Compound & Symmetry & Functional & Bulk modulus [GPa] \\
\hline
VMo2N3 & R32 & SevenNet-l3i5 (machine-learned potential) & 321 \\